Relaxed structures from a DFT study of W on Hf's site near the interface of amorphous HfO2 on monolayer WSe2

They can include metastable forms and reference structures, such as a clean host or a free molecule. Learned potentials proposed many of the starting structures, and made any amorphous part.

A periodic cell (H8Hf49O104Se32W17, charge +1, net moment 1 μB), relaxed in HSE06+D3(BJ):
210
Lattice="13.1978 0 0 0 11.4296 0 0 0 20.1295" pbc="T T T"
Se 2.06 0.695 1.635
Se 5.354 0.725 1.62
Se 8.7 0.705 1.562
Se 11.995 0.705 1.599
Se 3.693 3.534 1.624
Se 0.429 3.556 1.598
Se 7.015 3.555 1.556
Se 10.363 3.553 1.567
Se 2.06 6.428 1.617
Se 5.326 6.42 1.581
Se 8.686 6.44 1.55
Se 11.998 6.416 1.588
Se 0.431 9.279 1.609
Se 3.686 9.318 1.628
Se 7.044 9.305 1.578
Se 10.353 9.291 1.582
W 8.692 2.616 3.201
W 3.699 5.454 3.246
W 7.029 5.473 3.186
W 10.334 5.467 3.208
W 8.689 8.34 3.213
W 11.978 8.317 3.246
W 5.368 8.353 3.21
W 7.049 11.206 3.228
W 10.334 11.191 3.24
W 2.055 2.598 3.279
W 5.378 2.635 3.252
W 11.976 2.608 3.251
W 0.412 5.461 3.255
W 2.072 8.332 3.273
W 0.419 11.174 3.28
W 3.718 11.193 3.291
Se 7.067 3.59 4.846
Se 5.381 6.434 4.824
Se 8.673 6.421 4.84
Se 2.062 0.698 4.942
Se 5.416 0.736 4.913
Se 8.689 0.73 4.881
Se 11.962 0.711 4.914
Se 0.403 3.57 4.917
Se 3.706 3.561 4.904
Se 10.313 3.577 4.875
Se 2.053 6.414 4.897
Se 11.953 6.413 4.9
Se 0.413 9.263 4.924
Se 3.743 9.271 4.918
Se 7.033 9.288 4.862
Se 10.322 9.279 4.891
H 5.946 6.508 7.019
H 2.908 5.731 7.086
O 5.456 3.421 7.281
H 8.353 7.149 7.314
H 0.351 0.334 7.532
O 3.554 6.068 7.715
O 0.089 10.859 7.747
O 0.975 2.124 7.759
O 10.983 2.429 7.843
O 6.217 6.203 7.896
O 8.268 7.821 8
Hf 5.953 1.718 8.082
O 2.737 9.409 8.208
O 4.051 0.933 8.295
O 7.951 1.211 8.486
O 13.032 5.045 8.494
Hf 12.678 3.165 8.593
O 1.01 7.638 8.585
Hf 5.006 4.684 8.759
O 11.869 8.633 8.88
O 10.565 6.414 8.955
Hf 2.398 1.906 9.082
Hf 2.999 7.532 9.073
Hf 0.627 9.627 9.116
O 6.1 11.172 9.062
O 3.171 3.84 9.213
O 5.027 8.667 9.177
Hf 9.915 8.293 9.274
Hf 4.029 10.484 9.291
Hf 9.911 1.971 9.368
Hf 12.605 6.718 9.485
Hf 6.687 7.474 9.475
O 8.731 3.658 9.595
O 5.785 2.84 9.7
O 9.749 11.137 9.754
O 2.083 11.428 9.821
O 8.041 9.275 9.869
W 7.782 11.229 9.912
O 4.457 6.391 10.062
O 0.783 2.851 10.222
O 11.646 1.258 10.339
O 11.249 3.6 10.303
O 6.532 5.305 10.255
Hf 9.847 5.171 10.516
O 1.937 6.217 10.621
O 2.255 9.053 10.626
O 8.718 7.061 10.659
O 13.012 10.527 10.943
O 8.376 1.35 11.047
Hf 7.233 3.35 11.035
O 3.159 2.138 11.128
Hf 2.285 4.255 11.076
O 13.14 7.915 11.137
O 10.456 8.95 11.198
O 11.473 6.077 11.313
O 4.309 10.75 11.337
Hf 11.118 11.041 11.415
O 6.364 7.863 11.563
O 7.093 10.539 11.638
Hf 12.566 2.578 11.811
Hf 1.647 10.968 11.839
Hf 5.255 6.067 11.917
O 8.781 4.386 12.067
Hf 1.743 7.693 12.101
Hf 8.436 8.714 12.072
O 6.285 1.883 12.278
O 3.764 4.739 12.304
Hf 4.381 1.255 12.397
O 0.784 4.19 12.377
O 3.817 7.813 12.493
O 6.265 4.396 12.613
Hf 11.694 7.611 12.633
Hf 5.244 9.35 12.632
O 0.736 1.224 12.651
O 11.265 1.161 12.813
O 9.359 10.638 12.895
Hf 7.63 0.513 13.139
O 1.34 9.453 13.161
O 2.929 0.161 13.321
O 11.712 3.663 13.317
O 0.437 6.969 13.509
O 9.733 8.028 13.492
O 11.907 9.476 13.648
O 5.592 11.28 13.611
O 8.567 2.25 13.722
O 7.124 8.94 13.675
O 3.691 2.481 13.934
Hf 7.876 4.233 13.936
Hf 13.149 4.999 14.127
O 7.987 6.228 14.114
O 11.407 6.169 14.114
O 5.27 6.333 14.057
Hf 10.513 2.365 14.291
Hf 4.377 4.33 14.397
Hf 1.876 1.541 14.451
O 2.791 5.543 14.607
O 4.802 8.998 14.653
O 0.642 3.093 14.827
Hf 10.254 10.02 14.793
O 6.309 3.877 15.114
O 9.601 4.231 15.143
Hf 6.648 7.556 15.113
Hf 0.356 9.424 15.053
O 7.674 11.363 15.11
Hf 9.748 6.487 15.179
O 10.161 0.639 15.34
Hf 3.519 7.256 15.268
O 1.258 11.237 15.43
Hf 5.63 10.742 15.575
O 2.03 8.533 15.754
O 10.195 8.34 15.937
O 11.949 10.358 15.968
O 11.489 2.573 16.122
O 13.12 5.17 16.139
O 2.29 2.077 16.449
O 5.214 7.078 16.418
O 4.274 3.929 16.494
O 7.971 6.866 16.453
O 6.679 9.357 16.603
O 6.088 1.123 16.667
O 4.026 11.079 16.821
O 8.154 2.827 16.894
Hf 0.238 3.205 16.901
O 12.869 8.021 16.851
Hf 8.323 0.754 16.951
Hf 6.229 3.392 17.104
O 10.201 5.805 17.09
O 2.974 6.593 17.097
Hf 11.404 0.555 17.165
O 9.636 10.575 17.177
Hf 10.099 3.7 17.301
Hf 1.963 0.159 17.403
O 0.094 1.183 17.59
Hf 1.683 8.004 17.831
Hf 10.798 8.876 17.821
Hf 12.381 6.114 17.912
O 9.979 1.659 18.022
Hf 3.233 3.121 18.056
O 6.464 5.146 18.054
O 11.913 4.085 18.174
O 1.442 3.779 18.332
Hf 8.173 6.43 18.339
Hf 4.747 6.493 18.254
O 1.39 9.953 18.278
Hf 5.098 0.506 18.438
O 7.331 0.038 18.557
O 8.869 8.367 18.62
Hf 7.082 9.429 18.575
O 5.237 2.579 18.668
O 11.788 10.501 18.683
O 3.127 1.145 18.771
O 9.007 4.573 18.948
O 0.805 6.618 18.877
O 11.25 7.363 18.941
O 6.471 7.492 18.927
O 3.603 8.095 18.94
H 12.738 10.368 18.856
O 3.649 4.96 19.131
H 2.731 5.269 19.232
H 4.098 8.922 19.168
O 5.269 10.095 19.172
H 8.504 4.006 19.541

A periodic cell (H8Hf49O104Se32W17, net moment 2 μB), relaxed in HSE06+D3(BJ):
210
Lattice="13.1978 0 0 0 11.4296 0 0 0 20.1295" pbc="T T T"
Se 7 3.534 1.549
Se 8.671 6.42 1.547
Se 2.042 0.673 1.629
Se 5.339 0.704 1.613
Se 8.683 0.684 1.558
Se 11.978 0.686 1.597
Se 0.411 3.534 1.593
Se 3.677 3.511 1.616
Se 10.346 3.532 1.562
Se 2.043 6.407 1.609
Se 5.312 6.4 1.573
Se 11.98 6.396 1.581
Se 0.413 9.26 1.603
Se 3.67 9.298 1.62
Se 7.028 9.284 1.574
Se 10.335 9.27 1.579
W 5.362 2.613 3.245
W 8.675 2.596 3.197
W 11.96 2.588 3.249
W 0.396 5.44 3.248
W 3.683 5.433 3.236
W 10.318 5.445 3.204
W 7.013 5.452 3.18
W 5.351 8.332 3.203
W 8.672 8.319 3.211
W 11.962 8.296 3.241
W 7.031 11.184 3.223
W 10.318 11.17 3.237
W 2.039 2.577 3.272
W 2.055 8.312 3.266
W 0.403 11.154 3.277
W 3.701 11.172 3.283
Se 7.048 3.57 4.842
Se 5.363 6.411 4.816
Se 8.656 6.398 4.834
Se 2.048 0.678 4.938
Se 5.396 0.714 4.905
Se 8.671 0.71 4.878
Se 11.946 0.69 4.913
Se 0.389 3.549 4.913
Se 3.692 3.541 4.899
Se 10.296 3.555 4.873
Se 2.037 6.392 4.889
Se 11.938 6.391 4.895
Se 0.397 9.241 4.92
Se 3.726 9.25 4.911
Se 7.014 9.266 4.859
Se 10.307 9.258 4.887
H 2.864 5.733 7.11
H 5.836 6.656 7.05
O 5.46 3.399 7.278
H 8.476 7.092 7.307
H 0.369 0.355 7.542
O 3.543 6.088 7.692
O 0.14 10.857 7.703
O 0.946 2.088 7.777
O 10.981 2.46 7.852
O 6.147 6.305 7.893
O 8.382 7.776 7.979
Hf 5.934 1.705 8.139
O 2.807 9.37 8.195
O 4.03 0.931 8.299
O 7.958 1.256 8.467
O 13.056 5.04 8.495
O 1.026 7.666 8.549
Hf 12.683 3.158 8.626
Hf 4.995 4.705 8.72
O 11.928 8.648 8.909
O 10.652 6.419 9.008
O 6.038 11.11 9.002
Hf 2.391 1.885 9.092
O 3.173 3.784 9.137
Hf 2.974 7.504 9.113
Hf 0.65 9.65 9.107
Hf 9.995 8.294 9.296
O 4.987 8.511 9.33
Hf 4.06 10.448 9.304
Hf 9.943 1.978 9.395
Hf 6.828 7.494 9.477
O 8.755 3.699 9.6
Hf 12.709 6.7 9.552
O 5.8 2.911 9.715
O 8.092 9.268 9.835
O 9.875 11.221 9.786
O 2.096 11.389 9.809
W 7.803 11.254 9.857
O 0.84 2.917 10.233
O 6.482 5.477 10.183
O 4.072 6.027 10.202
O 11.769 1.328 10.305
O 11.273 3.627 10.331
Hf 9.896 5.184 10.549
O 1.64 6.234 10.601
O 2.251 9.027 10.618
O 8.76 7.071 10.667
O 13.054 10.56 10.929
Hf 7.288 3.315 11.028
Hf 2.36 4.353 11.002
O 8.383 1.405 11.059
O 3.181 2.107 11.116
O 13.111 7.999 11.196
O 10.482 8.973 11.22
O 11.52 6.076 11.374
O 4.274 10.744 11.358
Hf 11.16 11.09 11.381
O 6.374 7.838 11.565
O 7.088 10.472 11.685
Hf 12.638 2.626 11.819
Hf 1.685 10.978 11.838
Hf 5.222 6.063 11.889
O 8.818 4.378 12.081
Hf 1.712 7.722 12.127
Hf 8.452 8.79 12.053
O 6.289 1.89 12.282
Hf 4.383 1.269 12.416
O 0.87 4.216 12.384
O 3.75 4.687 12.388
O 6.31 4.426 12.53
O 3.813 7.791 12.459
Hf 5.276 9.353 12.598
O 0.756 1.228 12.662
Hf 11.685 7.637 12.661
O 11.267 1.223 12.766
O 9.385 10.661 12.906
Hf 7.636 0.503 13.101
O 1.361 9.473 13.17
O 2.94 0.164 13.348
O 11.767 3.69 13.338
O 9.732 8.058 13.516
O 0.439 7.032 13.572
O 5.598 11.281 13.602
O 8.57 2.253 13.735
O 7.141 8.926 13.688
O 11.921 9.493 13.686
Hf 7.857 4.224 13.92
O 3.697 2.465 13.976
Hf 0.006 5.019 14.125
O 7.985 6.214 14.113
O 11.426 6.182 14.144
O 5.245 6.307 14.056
Hf 10.525 2.385 14.262
Hf 4.31 4.346 14.417
Hf 1.879 1.533 14.462
O 2.729 5.576 14.625
O 4.809 8.991 14.625
O 0.674 3.109 14.842
Hf 10.249 10.016 14.792
O 6.264 3.868 15.078
O 9.6 4.242 15.136
Hf 6.641 7.538 15.079
Hf 0.35 9.404 15.076
O 7.68 11.366 15.096
Hf 9.748 6.489 15.165
O 10.203 0.647 15.313
Hf 3.514 7.279 15.265
O 1.239 11.239 15.448
Hf 5.631 10.738 15.551
O 2.067 8.579 15.777
O 10.205 8.333 15.952
O 11.941 10.326 16.022
O 11.497 2.586 16.113
O 13.14 5.175 16.146
O 7.964 6.886 16.44
O 5.208 7.095 16.41
O 2.29 2.076 16.473
O 4.249 3.955 16.521
O 6.081 1.132 16.644
O 6.671 9.363 16.595
O 12.921 8.014 16.824
O 4.026 11.079 16.812
Hf 8.31 0.766 16.925
O 8.141 2.844 16.873
Hf 0.24 3.215 16.904
Hf 11.4 0.571 17.144
Hf 6.21 3.39 17.072
O 10.181 5.816 17.096
O 2.974 6.599 17.098
O 9.615 10.589 17.152
Hf 10.095 3.71 17.278
Hf 1.956 0.156 17.41
O 0.087 1.187 17.597
Hf 1.693 8.011 17.838
Hf 10.782 8.907 17.817
Hf 12.387 6.13 17.892
O 9.966 1.67 18
O 6.467 5.143 18.03
Hf 3.226 3.116 18.076
O 11.906 4.104 18.165
Hf 4.751 6.485 18.237
Hf 8.177 6.43 18.314
O 1.396 9.956 18.306
Hf 5.098 0.502 18.417
O 1.435 3.771 18.356
O 7.323 0.044 18.534
O 8.869 8.374 18.619
Hf 7.078 9.428 18.55
O 5.241 2.574 18.655
O 11.747 10.538 18.706
O 3.131 1.135 18.782
O 9.001 4.57 18.939
O 0.802 6.623 18.878
O 11.27 7.395 18.922
O 6.474 7.49 18.914
O 3.618 8.087 18.948
H 12.691 10.409 18.898
O 3.648 4.965 19.141
H 2.731 5.278 19.236
H 4.117 8.914 19.169
O 5.274 10.096 19.173
H 8.479 3.997 19.508

A periodic cell (H8Hf49O104Se32W17), relaxed in HSE06+D3(BJ):
210
Lattice="13.1978 0 0 0 11.4296 0 0 0 20.1295" pbc="T T T"
Se 7.003 3.454 1.55
Se 8.671 6.337 1.546
Se 2.043 0.591 1.625
Se 5.343 0.625 1.609
Se 8.685 0.6 1.552
Se 11.979 0.603 1.593
Se 3.68 3.433 1.611
Se 0.411 3.455 1.593
Se 10.346 3.451 1.56
Se 2.049 6.326 1.621
Se 5.319 6.317 1.574
Se 11.989 6.305 1.596
Se 0.417 9.177 1.605
Se 3.674 9.215 1.621
Se 7.03 9.2 1.571
Se 10.339 9.186 1.579
W 5.364 2.531 3.241
W 8.678 2.509 3.193
W 11.96 2.505 3.246
W 3.691 5.351 3.238
W 7.017 5.37 3.184
W 10.316 5.361 3.207
W 5.355 8.249 3.203
W 8.675 8.236 3.21
W 11.965 8.214 3.242
W 7.034 11.102 3.22
W 10.319 11.088 3.234
W 2.041 2.496 3.267
W 0.402 5.353 3.257
W 2.059 8.234 3.27
W 0.403 11.074 3.275
W 3.706 11.093 3.279
Se 7.053 3.48 4.84
Se 5.368 6.329 4.817
Se 8.659 6.318 4.84
Se 2.051 0.599 4.932
Se 5.401 0.633 4.901
Se 8.673 0.624 4.876
Se 11.944 0.608 4.91
Se 0.39 3.46 4.914
Se 3.693 3.455 4.895
Se 10.296 3.468 4.872
Se 2.045 6.312 4.889
Se 11.938 6.309 4.897
Se 0.398 9.166 4.921
Se 3.733 9.173 4.91
Se 7.019 9.186 4.859
Se 10.309 9.177 4.887
H 2.898 5.85 7.002
H 5.775 6.72 7.049
O 5.433 3.456 7.276
H 0.447 0.484 7.449
H 8.447 6.978 7.415
O 0.202 10.985 7.577
O 3.457 6.092 7.748
O 0.992 2.181 7.817
O 11.088 2.429 7.845
O 6.079 6.351 7.884
Hf 5.988 1.753 8.112
O 8.321 7.687 8.05
O 2.858 9.417 8.14
O 4.079 0.965 8.254
O 8.004 1.484 8.296
O 9.088 10.432 8.286
O 0.966 7.792 8.522
O 12.89 5.141 8.632
Hf 12.704 3.227 8.665
Hf 4.983 4.741 8.713
O 11.919 8.892 8.878
Hf 0.662 9.812 9.025
O 6.151 11.195 8.994
Hf 2.461 1.921 9.084
O 10.572 6.684 9.067
Hf 2.924 7.597 9.085
Hf 9.927 8.664 9.113
Hf 9.801 1.992 9.244
Hf 4.155 10.492 9.246
O 3.235 3.791 9.265
O 4.972 8.547 9.299
Hf 12.588 6.903 9.537
Hf 6.776 7.502 9.503
O 8.865 3.833 9.61
W 8.072 11.216 9.579
O 2.119 11.395 9.641
O 5.813 2.924 9.708
O 8.022 9.117 9.988
O 6.415 5.471 10.149
O 10.319 0.231 10.191
O 3.987 6.076 10.239
O 0.94 3.011 10.29
O 11.503 2.965 10.381
Hf 9.747 5.428 10.58
O 1.569 6.399 10.593
O 2.208 9.103 10.568
O 8.191 1.404 10.874
O 8.561 6.95 10.907
O 13.117 10.878 10.862
Hf 7.316 3.331 10.989
Hf 2.33 4.58 10.961
O 3.13 1.742 11.123
O 12.975 8.112 11.221
O 10.396 8.954 11.177
O 4.251 10.716 11.327
O 11.49 6.02 11.371
O 6.207 7.84 11.579
O 7.128 10.508 11.647
Hf 11.259 10.893 11.699
Hf 1.852 11.22 11.707
Hf 5.196 6.032 11.895
Hf 12.819 2.791 11.96
Hf 8.397 8.804 12.048
O 8.876 4.325 12.096
Hf 1.639 7.89 12.09
O 6.336 1.979 12.377
O 0.9 4.423 12.426
O 3.736 4.634 12.377
Hf 4.464 1.274 12.471
O 6.367 4.476 12.478
O 3.668 7.834 12.558
Hf 5.208 9.345 12.602
O 11.416 1.283 12.687
O 0.881 1.358 12.719
Hf 11.612 7.602 12.689
Hf 7.653 0.483 13.04
O 1.342 9.707 13.035
O 9.397 10.643 12.968
O 3.03 0.177 13.396
O 11.91 3.733 13.485
O 11.845 9.599 13.502
O 9.721 8.032 13.551
O 5.633 11.268 13.578
O 8.648 2.202 13.693
O 0.402 7.295 13.656
O 7.075 8.881 13.691
Hf 7.858 4.149 13.894
O 3.753 2.49 13.992
O 5.172 6.282 14.038
O 7.973 6.141 14.147
Hf 10.589 2.377 14.231
O 11.485 6.183 14.194
Hf 0.153 5.138 14.278
Hf 1.967 1.556 14.505
Hf 4.24 4.383 14.465
O 2.584 5.611 14.592
O 4.732 9.009 14.634
Hf 0.408 9.523 14.823
O 0.819 3.202 14.911
Hf 10.191 9.975 14.865
O 6.215 3.849 15.04
O 9.621 4.185 15.116
Hf 6.625 7.483 15.081
O 7.717 11.3 15.07
Hf 9.751 6.422 15.186
Hf 3.426 7.328 15.226
O 10.258 0.628 15.262
O 1.301 11.257 15.423
Hf 5.653 10.7 15.532
O 1.885 8.544 15.764
O 12.016 10.285 15.883
O 10.254 8.248 15.978
O 11.537 2.542 16.103
O 13.133 5.184 16.287
O 7.96 6.872 16.443
O 5.135 7.063 16.357
O 2.346 2.033 16.519
O 4.214 3.984 16.545
O 6.089 1.082 16.615
O 6.65 9.295 16.57
O 8.133 2.78 16.836
O 4.04 11.028 16.806
Hf 8.33 0.701 16.892
Hf 0.238 3.179 16.945
Hf 6.204 3.349 17.028
O 9.685 10.496 17.031
Hf 11.436 0.487 17.084
O 10.133 5.729 17.114
O 2.897 6.618 17.055
O 12.728 7.898 17.18
Hf 10.084 3.629 17.267
Hf 1.98 0.095 17.418
O 0.111 1.121 17.571
O 9.977 1.571 17.944
Hf 1.581 7.947 17.872
Hf 10.822 8.745 17.868
O 6.461 5.098 17.975
Hf 3.229 3.071 18.117
Hf 12.344 6.023 18.122
O 11.868 3.979 18.217
Hf 4.708 6.439 18.187
Hf 8.182 6.365 18.31
O 1.399 9.905 18.326
Hf 5.109 0.45 18.402
O 1.42 3.676 18.425
Hf 7.04 9.344 18.538
O 7.348 11.384 18.481
O 5.249 2.531 18.622
O 8.829 8.33 18.612
O 11.766 10.441 18.641
O 3.149 1.07 18.799
H 12.713 10.328 18.836
O 8.966 4.473 18.927
O 6.43 7.415 18.886
O 3.574 8.014 18.943
O 0.823 6.526 19.003
O 3.616 4.947 19.134
O 11.078 7.205 19.071
H 4.054 8.838 19.186
O 5.262 10.058 19.177
H 2.703 5.262 19.262
H 8.438 3.907 19.497

A periodic cell (H8Hf49O104Se32W17, charge -1, net moment 1 μB), relaxed in HSE06+D3(BJ):
210
Lattice="13.1978 0 0 0 11.4296 0 0 0 20.1295" pbc="T T T"
Se 6.983 3.507 1.548
Se 8.653 6.394 1.549
Se 2.018 0.653 1.628
Se 5.32 0.68 1.604
Se 8.665 0.661 1.56
Se 11.958 0.663 1.602
Se 0.393 3.508 1.6
Se 3.657 3.485 1.618
Se 10.327 3.506 1.568
Se 2.022 6.379 1.608
Se 5.292 6.371 1.571
Se 11.961 6.37 1.584
Se 0.392 9.235 1.605
Se 10.316 9.246 1.582
Se 3.649 9.268 1.614
Se 7.011 9.257 1.571
W 5.344 2.585 3.243
W 8.652 2.572 3.201
W 3.662 5.406 3.237
W 6.993 5.423 3.179
W 10.299 5.419 3.208
W 5.332 8.305 3.197
W 8.652 8.293 3.211
W 11.942 8.271 3.243
W 10.298 11.146 3.24
W 7.008 11.158 3.218
W 2.024 2.553 3.279
W 11.94 2.563 3.255
W 0.378 5.416 3.251
W 2.035 8.284 3.264
W 0.383 11.129 3.279
W 3.682 11.146 3.272
Se 7.022 3.543 4.849
Se 5.341 6.385 4.808
Se 8.634 6.371 4.837
Se 2.034 0.649 4.938
Se 5.369 0.681 4.895
Se 8.645 0.682 4.878
Se 11.926 0.663 4.918
Se 0.372 3.525 4.918
Se 3.685 3.515 4.908
Se 10.274 3.53 4.878
Se 2.021 6.367 4.893
Se 11.919 6.367 4.899
Se 0.38 9.216 4.92
Se 3.708 9.226 4.905
Se 6.992 9.242 4.856
Se 10.286 9.233 4.889
H 5.782 6.715 7.017
H 2.753 5.66 7.269
H 8.479 7.105 7.31
O 5.568 3.359 7.364
H 0.367 0.366 7.561
O 3.495 6.102 7.693
O 0.138 10.863 7.697
O 0.948 2.082 7.785
O 11.007 2.483 7.83
O 6.108 6.363 7.852
O 8.382 7.797 7.971
O 2.795 9.376 8.222
O 4.068 0.938 8.409
O 8.064 1.253 8.421
Hf 5.997 1.681 8.371
O 13.057 5.064 8.475
Hf 12.689 3.179 8.627
O 1.002 7.684 8.554
Hf 5.011 4.724 8.696
O 6.104 10.95 8.773
O 11.905 8.657 8.923
O 10.632 6.425 9.007
Hf 2.39 1.889 9.112
O 3.155 3.789 9.087
Hf 2.942 7.496 9.147
Hf 0.632 9.659 9.114
Hf 9.961 8.305 9.319
Hf 4.105 10.434 9.28
Hf 9.937 1.955 9.35
O 4.925 8.461 9.372
Hf 6.805 7.546 9.461
O 8.745 3.667 9.601
Hf 12.682 6.707 9.559
O 5.739 3.082 9.834
O 9.84 11.239 9.763
O 2.083 11.391 9.833
O 8.046 9.257 9.876
W 7.74 11.328 9.851
O 6.449 5.628 10.145
O 0.849 2.936 10.234
O 3.992 5.946 10.244
O 11.773 1.343 10.286
O 11.297 3.658 10.322
Hf 9.872 5.175 10.542
O 1.605 6.251 10.598
O 2.212 9.034 10.645
O 8.773 7.074 10.692
O 13.007 10.564 10.931
Hf 2.405 4.373 10.98
O 8.489 1.388 11.14
O 3.189 2.152 11.126
Hf 7.325 3.165 11.053
O 13.086 8.001 11.214
O 10.467 8.996 11.236
O 4.346 10.745 11.321
O 11.491 6.084 11.377
Hf 11.109 11.124 11.359
O 6.362 7.865 11.588
O 7.103 10.5 11.707
Hf 12.637 2.65 11.802
Hf 1.628 10.969 11.831
Hf 5.24 6.051 11.864
Hf 8.435 8.804 12.044
O 8.842 4.326 12.082
Hf 1.694 7.72 12.141
Hf 4.395 1.251 12.385
O 6.307 1.88 12.383
O 0.883 4.242 12.375
O 3.768 4.671 12.407
O 6.344 4.428 12.487
O 3.792 7.792 12.475
Hf 5.271 9.351 12.607
O 0.746 1.239 12.661
Hf 11.665 7.637 12.665
O 11.267 1.24 12.755
O 9.398 10.659 12.932
Hf 7.651 0.484 13.141
O 1.341 9.472 13.184
O 2.936 0.155 13.297
O 11.779 3.693 13.346
O 9.726 8.063 13.536
O 0.433 7.04 13.598
O 5.586 11.261 13.626
O 7.142 8.937 13.707
O 11.925 9.472 13.719
O 8.575 2.241 13.787
Hf 7.855 4.216 13.896
O 3.709 2.437 13.976
O 5.254 6.294 14.047
Hf 0.02 5.015 14.116
O 7.992 6.205 14.105
O 11.426 6.175 14.148
Hf 10.535 2.378 14.261
Hf 1.889 1.522 14.441
Hf 4.311 4.33 14.401
O 2.729 5.559 14.627
O 4.811 8.971 14.641
O 0.691 3.103 14.839
Hf 10.257 9.991 14.796
O 6.264 3.857 15.069
O 9.603 4.242 15.146
Hf 6.643 7.521 15.066
Hf 0.354 9.38 15.085
O 7.687 11.345 15.13
Hf 9.75 6.478 15.164
O 10.232 0.627 15.312
Hf 3.522 7.262 15.254
O 1.247 11.229 15.439
Hf 5.636 10.717 15.561
O 2.086 8.57 15.778
O 10.206 8.317 15.972
O 11.503 2.578 16.116
O 13.146 5.162 16.145
O 11.946 10.293 16.057
O 7.961 6.87 16.436
O 5.214 7.07 16.404
O 2.294 2.063 16.47
O 4.249 3.944 16.523
O 6.67 9.34 16.611
O 6.082 1.123 16.654
O 12.947 7.984 16.816
O 4.03 11.066 16.817
Hf 8.312 0.758 16.946
O 8.142 2.835 16.891
Hf 0.246 3.206 16.895
Hf 11.405 0.561 17.144
Hf 6.207 3.372 17.06
O 10.176 5.812 17.11
O 2.978 6.581 17.094
O 9.614 10.587 17.176
Hf 10.098 3.706 17.273
Hf 1.957 0.144 17.399
O 0.092 1.175 17.595
Hf 1.704 7.994 17.832
Hf 10.777 8.906 17.828
Hf 12.394 6.124 17.887
O 9.975 1.665 18.004
O 6.471 5.123 18.029
Hf 3.227 3.101 18.071
O 11.91 4.099 18.162
Hf 4.754 6.461 18.227
Hf 8.178 6.412 18.305
O 1.403 9.941 18.299
Hf 5.096 0.49 18.422
O 1.435 3.755 18.356
O 7.319 0.03 18.548
O 8.869 8.358 18.629
Hf 7.075 9.409 18.558
O 5.239 2.562 18.656
O 11.746 10.536 18.725
O 3.128 1.12 18.782
O 9.004 4.558 18.944
O 0.81 6.607 18.878
O 11.289 7.397 18.925
O 6.472 7.47 18.915
O 3.627 8.066 18.947
H 12.691 10.403 18.905
O 3.646 4.949 19.142
H 2.729 5.263 19.229
H 4.126 8.893 19.166
O 5.27 10.082 19.179
H 8.468 3.979 19.493
